Computed values

r²SCAN gives Zr6IrPt (I4/mmm) an absorption of a small sphere in water (400 to 700 nm) of 16 μm²/μm³ and an absorption of a small sphere in water (700 to 1350 nm) of 3.8 μm²/μm³.

r²SCAN predicts that BaCa2Ga2 (C2/m) has an elastic constant (C46) of -3.1 GPa.

r²SCAN+U gives ZnCrRhO4 (Imma) a shear modulus of 67.2 GPa, a Young's modulus of 181 GPa, a Poisson ratio of 0.35, a density of 6.33 g/cm³, a hydrostatic bulk modulus of 200 GPa and a universal anisotropy index of 0.12.

r²SCAN predicts that TiMoB (Cmcm) has an interband ε2 (0.5 eV) of 31, an interband ε2 (0.75 eV) of 32, an interband ε2 (1 eV) of 27, an interband ε2 (1.25 eV) of 31, an interband ε2 (1.5 eV) of 31 and an interband ε2 (2 eV) of 26.

r²SCAN predicts that Sc6P5Se (C2/m) has an absorption of a small sphere in water (400 to 700 nm) of 12 μm²/μm³ and an absorption of a small sphere in water (700 to 1350 nm) of 4.5 μm²/μm³.

r²SCAN+rVV10 predicts that ordered La2BiSb0.5As0.5 (P2/m) has a states at the Fermi level per eV per atom of its element (As 4s) of 0.00 and a states at the Fermi level per eV per atom of its element (As 4p) of 0.039.

r²SCAN gives Mg5Ag4Al (P4/mmm) an interband ε2 (3 eV) of 4.6 and an interband ε2 (5 eV) of 2.1.

r²SCAN gives Sc6Co2Sb (Immm) an electrons per atom (filled shells, Sb 5p) of 4.0 and a band centre from the Fermi level (filled shells, Sb 5p) of -3.75 eV.

r²SCAN predicts that Ca3Rh4Si4 (I-43m) has a shear modulus of 51.5 GPa, a Young's modulus of 136 GPa, a Poisson ratio of 0.32, a density of 5.27 g/cm³, a hydrostatic bulk modulus of 122 GPa and a universal anisotropy index of 0.08.

r²SCAN gives RbCr2PaO8 (C2/m) a magnetisation of 0.10 T.

r²SCAN gives Ni12ZnGe3 (P4/mmm) an electrons per atom (filled shells, Ni 3d) of 8.9, a band centre from the Fermi level (filled shells, Ni 3d) of -1.99 eV, an electrons per atom (filled shells, Zn 3d) of 10, a band centre from the Fermi level (filled shells, Zn 3d) of -7.18 eV, an electrons per atom (filled shells, Ge 4s) of 1.5 and a band centre from the Fermi level (filled shells, Ge 4s) of -9.76 eV.

r²SCAN predicts that MoFe3Pt4 (Pmma) has a resistivity times mean free path along worst axis of 23.1 ×10⁻¹⁶ Ω m² and a spin polarisation of current of 19 %.

r²SCAN gives PrNiGa (Pnma) a states at the Fermi level of 0.64 per eV per atom.

r²SCAN gives the 237Np Mössbauer effect in RbNa2NpI6 (R3) an isomer shift against NpAl2 (Np) of 28 mm/s.

r²SCAN+SOC gives Fe4Co8GaGe3 (R-3m) a magnetic anisotropy constant of -0.020 MJ/m³, a magnetic anisotropy energy of -0.0019 meV per magnetic atom and a spin magnetisation of 1.45 T.

r²SCAN gives In5S7 (C2/m) a bulk modulus of 44 GPa.

r²SCAN predicts that YbMo2Al4 (I4/mmm) has a plasma frequency of 2.96 eV, a rms Fermi velocity of 2.38 ×10⁵ m/s, a resistivity times mean free path of 16.5 ×10⁻¹⁶ Ω m², a lowest plasma frequency of 2.82 eV, a highest plasma frequency of 3.03 eV and a resistivity times mean free path along best axis of 15.3 ×10⁻¹⁶ Ω m².

r²SCAN+U+rVV10 shifted to the HSE06 gap gives TlAgFe2Br8 (C2/m) a refractive index at long wavelengths of 2.07, an electronic permittivity of 4.29, a refractive index at 589 nm of 2.33, a birefringence at long wavelengths of 0.027, a birefringence at 589 nm of 0.088 and an onset of direct absorption at 1 per μm of 2.35 eV.

HSE06 gives NaBi(CO3)2 (C2/c) a theoretical least direct gap of 5.45 eV, a theoretical band gap with spin-orbit coupling of 4.62 eV and a theoretical least direct gap with spin-orbit coupling of 4.65 eV.

r²SCAN+rVV10 predicts that Sr2PtBr (P21/m) has an electrons per atom (filled shells, Pt 5d) of 9.5, a band centre from the Fermi level (filled shells, Pt 5d) of -3.02 eV, an electrons per atom (filled shells, Br 4p) of 5.7 and a band centre from the Fermi level (filled shells, Br 4p) of -6.01 eV.

r²SCAN+rVV10 gives LaPd4Bi4 (I4/m) a field gradient Vzz (La) of -9.54 ×10²¹ V/m², a field gradient's asymmetry (La) of 0.00, a quadrupole coupling size (La) of 47.5 MHz, a highest NQR line (La) of 10.2 MHz, a field gradient Vzz (Pd) of -5.58 ×10²¹ V/m² and a field gradient's asymmetry (Pd) of 0.04.

r²SCAN+rVV10 gives BaTiSe3 (C2221) an interband onset of 0.36 eV, a sunlight absorbed by an opaque piece of 67 %, a daylight through a 10 nm film of 46 %, a width of hyperbolic range of 0.00 eV and a mean interband ε2 from 800 to 2500 nm of 6.6.

r²SCAN predicts that La4Zn (I4/mmm) has a net magnetic moment of 0.21 μB per atom.

r²SCAN gives TiAuZn6 (P4/mmm) an elastic constant (C11) of 192 GPa, an elastic constant (C12) of 55.7 GPa, an elastic constant (C13) of 96.4 GPa, an elastic constant (C33) of 153 GPa, an elastic constant (C44) of 66.1 GPa and an elastic constant (C66) of 28.9 GPa.

r²SCAN+rVV10 gives Tl2LaAcSe4 (P2/m) an electrons per atom (filled shells, Tl 6s) of 1.9, a band centre from the valence band top (filled shells, Tl 6s) of -4.43 eV, an electrons per atom (filled shells, Tl 6p) of 0.9, an electrons per atom (filled shells, La 5d) of 1.7, an electrons per atom (filled shells, La 4f) of 0.2 and a band centre from the valence band top (filled shells, La 4f) of -1.47 eV.

r²SCAN predicts that Y2Ni4IrAs3 (P-4m2) has an interband ε2 (0.5 eV) of 77, an interband ε2 (0.75 eV) of 54, an interband ε2 (1 eV) of 31, an interband ε2 (1.25 eV) of 21, an interband ε2 (1.5 eV) of 22 and an interband ε2 (2 eV) of 16.

r²SCAN predicts that MnFe2CuN (P4/mmm) has a bulk modulus of 174 GPa.

r²SCAN+rVV10 shifted to the HSE06 gap predicts that C10H10Br2CdN2 (Pnnm) has a refractive index at 589 nm (along a) of 1.91, a refractive index at 589 nm (along b) of 1.90 and a refractive index at 589 nm (along c) of 1.65.

r²SCAN predicts that NaAlSiO4 (P213) has an electrons per atom (filled shells, Al 3p) of 0.7, a band centre from the valence band top (filled shells, Al 3p) of -3.28 eV, an electrons per atom (filled shells, Si 3p) of 0.9, a band centre from the valence band top (filled shells, Si 3p) of -3.77 eV, an electrons per atom (filled shells, O 2p) of 5.2 and a band centre from the valence band top (filled shells, O 2p) of -2.15 eV.

r²SCAN+rVV10 gives cubic Ca3PCl3 a gap slope with pressure of -51.2 meV/GPa, a theoretical gap slope with log volume of 2.33 eV, a theoretical least direct gap slope with log volume of 2.33 eV and a hydrostatic bulk modulus of 45.5 GPa.

r²SCAN gives hcp Eu (P63/mmc) a states at the Fermi level of 1.59 per eV per atom.

r²SCAN+rVV10 gives C36H26S4 (P-1) a formation energy of 0.05 eV per atom.